Calculated properties

Task: estimate the r2SCAN on r2SCAN+rVV10 geometries result for a surface O atom (bonded to 2 Hf, and to Hf of the adsorbate; 0.2 Å below the adsorbate-free surface's top heavy atom) beside the adsorbed product of the step O-H* + O-Hf(C5H5)(NMe2)2* → (O)2Hf(C5H5)(NMe2)* + HNMe2 (earlier: HfCp(NMe2)3 binds at O-H and loses NMe2 as HNMe2) on hydroxylated monoclinic HfO2(001) surface (7.6 bridging OH/nm²) (at a coverage of 0.95/nm²) (remark: the product may have lower forms).
Answer: O Bader charge (ground state) -1.30 e and Bader charge on core-ionised O, counting the hole's positive charge -0.79 e